First-principles data

SiHCl* dissociation to SiH* + Cl* at the (0001) surface of ruthenium
functional: optB88-vdW//rev-vdW-DF2
remark: the same calculation in rev-vdW-DF2 missed its lab check; the barrier may be far too high, as the path may not begin at the reactant's lowest pose
forward activation barrier from the adsorbed reactant: 0.30 eV

the reaction AlH(N(CH3)3)* → Al(N(CH3)3)* + H* on Cu(111)
functional: harmonic transition-state theory on RPBE//rev-vdW-DF2
decadic logarithm of the forward rate coefficient in s⁻¹ at 200 °C: 9.1
decadic logarithm of the forward rate coefficient in s⁻¹ at 300 °C: 9.7
decadic logarithm of the forward rate coefficient in s⁻¹ at 400 °C: 10.2
lg(k_rev/s⁻¹) at 300 °C, site-normalised, unit coverages: 11.1

amorphous InGaZnO4, O atom (neighbours Ga at 1.88 Å (which has 4 O), Zn at 1.99 Å (4 O), Zn at 2.11 Å (4 O), In at 2.26 Å (5 O); 1.75 Å from the defect) at an O vacancy (charge +2; the missing O was bonded to 1 In and 2 Zn; nearest metals In at 2.2 Å, Zn at 2.4 Å, Zn at 2.5 Å, Ga at 2.7 Å and Ga at 2.8 Å), 1 eV broadening, energy scale calibrated to ZnO's measured peak
functional: LAK with a full core hole on r2SCAN geometries
remark: not checked against measurements; a learned potential made the glass
O K-edge absorption cross section at the 1st of 2 peaks: 1.29 Mb
peak absorption cross section at the oxygen K edge (2nd peak out of 2): 0.45 Mb

aniline adsorbed on α-cristobalite SiO2(101) with 2.4 OSiMe3 and 2.4 OH per nm², intact molecule, surface coverage 0.61 nm^-2
functional: HSE06-D3//r2SCAN+rVV10
remark: not checked against measurements; distant slab atoms move, so it may depend on the cell's size; one of several forms of this termination
adsorption energy, defined as E(adsorbate/surface) − E(surface) − E(free adsorbate): -0.87 eV

an adlayer of SiH on Si-terminated HfSi(210) (axes b < c < a), 1.07 nm² cell
functional: rev-vdW-DF2
remark: not checked against measurements; lies above a mixture of thinner and denser layers in rev-vdW-DF2
adlayer formation energy per adsorbate at 5.6/nm², with gaseous SiH4 and H2 as reference states: -0.43 eV

rutile TiO2 with 2 Ti replaced by Al and 1 oxygen vacancy in a supercell of 8 formula units, lowest arrangement found, (110) film strained 50% of the way to the lattice of IrO2, space group Cm, the ideal rutile cell's axes a ≤ b, single domain at 0 K and fixed strain
functional: DFT (LDA)
remark: the same calculation in r2SCAN+rVV10 missed its lab check; undoped rutile TiO2 comes out much too soft
mean static relative permittivity: 54.7
static relative permittivity along the film normal: 35.3
static dielectric constant along a: 34.2
static dielectric tensor component ε_bb: 34.2
static dielectric tensor component ε_cc: 95.7

gas-phase dissociative electron attachment e⁻ + TiCp(NH2)3 → TiCp(NH2)2⁻ + NH2
functional: B2GP-PLYP-D3(BJ)//ωB97X-D3(BJ)
remark: not checked against measurements
thermochemical threshold E_th(0 K): 3.43 eV

the reaction AlH(N(CH3)2)* → Al(N(CH3)2)* + H* on Al/Sc-terminated Al3Sc(111)
functional: RPBE//rev-vdW-DF2
remark: this method puts whole depositions too far uphill
reaction energy with each species adsorbed separately: -0.30 eV

lone rhodium adatom at a B step on Rh(111) whose edge has ruthenium in every second site
functional: transition-state theory on PBEsol
remark: the same calculation in r2SCAN+rVV10 missed its lab check on barriers; the added element's arrangement is assumed
step-down hop rate per path at 25 °C: 1.8e+07 s⁻¹
step-down hop rate per path at 100 °C: 1.8e+08 s⁻¹
step-down hop rate per path at 250 °C: 2.5e+09 s⁻¹
step-down hop rate per path at 400 °C: 1.1e+10 s⁻¹

Mg dopant on the Al sublattice at the (21-30)-plane 180° domain wall in wurtzite AlN, defect of charge -1, one per 83 Å² of domain wall, +4% biaxial strain at right angles to the polar axis, IDB* advancing by moving its pre-existing kinks (one every 2½ cells)
functional: r2SCAN+rVV10
shortest Mg bond length at the most stable site at the domain wall: 2.06 angstrom
Mg Bader charge at the energetically favoured wall site: 1.70 e
shortest Mg bond length in the preferred domain: 2.08 angstrom
Q_B(Mg), lower-energy domain: 1.70 e

V_O centre in the near-interface region of Al2O3 on cation-terminated In0.5Ga0.5As(001), 0.1 Å into the In0.5Ga0.5As from interface 1, the upper cation-terminated (001) face of In0.5Ga0.5As against Al2O3, total charge 0, reaction: the O vacancy + H2 → 2 H on its cations
functional: HSE06 + transition-state theory with a kT/h prefactor
remark: one path at one site in one model; an end point may not be fully relaxed; not checked against measurements
common logarithm of the forward rate coefficient in s⁻¹, with zero-point correction, at 125 °C: -12.3
common logarithm of the forward rate coefficient in s⁻¹, with zero-point correction, at 400 °C: -1.8
common logarithm of the zero-point-corrected back-reaction rate in s⁻¹ at 125 °C: 3.1
common logarithm of the zero-point-corrected back-reaction rate in s⁻¹ at 400 °C: 7.4

m-HfO2, complex formed by a barium-on-hafnium substitution and interstitial hydrogen, charge -1, C1 symmetry, local vibrational mode: the highest of 2, mainly a stretch of O-H
functional: DFT-r2SCAN
H→D isotope shift of the defect's harmonic vibrational frequency: -967.6 cm^-1
ν(H)/ν(D) (harmonic, H → D at the defect): 1.375
¹⁶O → ¹⁸O isotope shift of the harmonic frequency for an O atom 0.97 Å from the defect H atom: -11.2 cm^-1